Calculated properties

At the DD-PBE0 on HSE06 geometries level, the Sc_Zr–Sc_Zr center in m-zirconium(IV) oxide (charge -1, spin 1/2, about C1 symmetry, nucleus: Zr with 7 O at 2.05 to 2.24 Å, 2.24 Å from the atom with the most spin) (remark: this charge is never the stable one; the isotropic part is numerically unsure by about 3 MHz; the isotropic part lacks core polarization) shows an isotropic ⁹¹Zr hyperfine coupling a of 9.02 MHz.
At the HSE06 level, F on O's site next to La on Hf's site in HfZrO4 (Pc) (polar orthorhombic phase, Hf and Zr in alternate (001) planes, charge +1, spin 1/2, on the O site with 1 Hf and 2 Zr at a mean 2.11 Å, about C1 symmetry, nucleus: Zr with 7 O at 2.01 to 2.35 Å, 2.11 Å from the atom with the most spin) (remark: a lower, rearranged state exists; the isotropic part is numerically unsure by about 3 MHz; the isotropic part lacks core polarization) shows an isotropic ⁹¹Zr hyperfine coupling a of 14.7 MHz.